Calculated properties

| compound | space group | system | measured | theory | result |
|---|---|---|---|---|---|
| Mg2CdZnS4 | No. 121 | biaxially strained by +1.2% in the (001) plane | - | GGA-PBE | lattice constant a 5.781 Å; lattice constant c 11.09 Å |
| Bi3SbS2Te4 | No. 8 | - | - | DFT-LDA | lattice constant a 19.42 Å; lattice constant b 4.196 Å; lattice constant c 7.253 Å; density 7.514 g/cm³; mean distance to the nearest neighbour 2.880 Å; β of the conventional cell 98.21 ° |
| HfNbS4 | No. 164 | substitutional Sb on the Nb site, sublattice concentration 1/4 | - | PBE+D3(BJ) | lattice constant a 3.560 Å; lattice constant c 11.38 Å; mean distance from the doped site to its 6 nearest neighbours 2.609 Å; change in volume per atom 4.414 % |
| Pb3Si3N8 | No. 5 | - | - | GGA-PBEsol | lattice constant a 9.826 Å; lattice constant b 7.197 Å; lattice constant c 6.810 Å; density 7.494 g/cm³; mean distance to the nearest neighbour 1.821 Å; β of the conventional cell 131.2 ° |
| HfZrTiN3 | No. 156 | substitutional vanadium on the Zr site, sublattice concentration 1/4 | - | GGA-PBEsol | lattice constant a 3.115 Å; lattice constant c 7.582 Å; mean distance from the doped site to its 6 nearest neighbours 2.196 Å; change in volume per atom -2.106 % |
| Mo2SeTe3 | No. 11 | substitutional As on the Te site (site 1 of 3), with 8.33% arsenic | - | rev-vdW-DF2 | lattice constant a 6.013 Å; lattice constant b 3.471 Å; lattice constant c 13.60 Å; mean distance from the doped site to its 3 nearest neighbours 2.546 Å; change in volume per atom -2.442 % |
| 3C-silicon carbide | - | - | a = 4.348 Å (β (sphalerite), 298 K) | GGA-PBE | lattice constant a 4.386 Å |
| B2PN | No. 115 | - | - | GGA-PBE | lattice constant a 2.907 Å; lattice constant c 4.155 Å |
| Bi3SbSe6 | - | nanosheet | - | DFT-LDA | lattice constant a 4.053 Å; lattice constant b 7.029 Å; height between the outermost atoms 6.935 Å |
| Co5O8 | No. 216 | - | - | GGA-PBEsol | lattice constant a 7.928 Å |
| Bi3SbTe6 | No. 160 | substitutional As on the Te site (site 4 of 6), with 5.56% arsenic | - | r2SCAN+D3(BJ) | lattice constant a 4.343 Å; lattice constant c 61.94 Å; mean distance from the doped site to its 3 nearest neighbours 2.819 Å; change in volume per atom -2.129 % |
| InN (indium nitride) | No. 216 | substitutional Cd on the In site, sublattice concentration 1/16 | - | r²SCAN | lattice constant a 5.010 Å; mean distance from the doped site to its 4 nearest neighbours 2.250 Å; change in volume per atom 0.317 % |